crystal; space group; functional; calculated minimum direct energy gap [eV]; calculated E_g^SOC [eV]
SrVI4; C2/m; HSE; 3.81; 3.73